First-principles data

Ru_3/ZnO(10-10) (wurtzite, bare surface), lowest form found, unreacted with the surface; rev-vdW-DF2 (remark: the same calculation in r2SCAN+rVV10 missed its lab check; the flat form isn't level); formation energy per atom relative to the bulk metal: 3.01 eV; average binding energy per atom of the supported cluster, free-atom reference (positive = bound): 4.15 eV